First-principles data

Zn₂Pt₃ (space group No. 166); r2SCAN; calculated E_gap: 0.00 eV